When AgCu2TaSe4 in P-42m is calculated with HSE06, the theoretical band gap is 2.4 eV.
When Ba3MgGeAs4 in C2 is calculated with HSEsol, the magnetic moment is 0.0 μB per atom.
When SrN in C2/m is calculated with r²SCAN+rVV10, the largest atomic moment is 0.25 μB, the magnetisation is 0.00 T and the lead of parallel spins over the best other order is -66 meV per magnetic atom.
We ran r²SCAN+rVV10 on Mo3Ga3Ge2As in Fdd2 (remark: the magnetic order is undecided) and found that its magnetic moment is 0.1 μB per atom.
When the (111) face of ScRu2B2 in Fddd is calculated with r2SCAN, the surface energy is 2.0 J/m².
When Hf2GeTe2 in Pnma is calculated with r²SCAN+D4, the density is 9.58 g/cm³, the energy above competing phases is 276 meV/atom and the states at Fermi level is 0.16 per eV per atom.
When HfRuIrIn in F-43m is calculated with PBEsol, the bulk modulus is 218 GPa.
We ran r2SCAN on the (10-12) face of ZnWN2 in P6_3mc and found that its surface energy is 2.3 J/m².
We ran r²SCAN+U on Sr3Ti4O11 in Cccm and found that its formation energy is -3.4 eV per atom.
When Li2Sr4(O2)5 in P2_1/c is calculated with r2SCAN, the shear modulus is 27 GPa and the Young's modulus is 71 GPa.
We ran r2SCAN on NaLa2Y11N13 in P4/mmm and found that its volume is 16 Å³ per atom.
When Mo2ZnSi2 in P4/mbm is calculated with r2SCAN, the magnetic moment is 0.0 μB per atom.